Simulation summary

We ran TASK on a near-interface V_Si at SiO₂/4H-SiC(11̄00) (distance to interface 2: 5.6 Å, within 4H-SiC, site coordination: 4 C) (remark: one site in one model; one charge is only metastable; the same calculation in HSE06 missed its lab check) and found that its transition level above valence band of 4H-SiC (-3/-4) is 3.02 eV.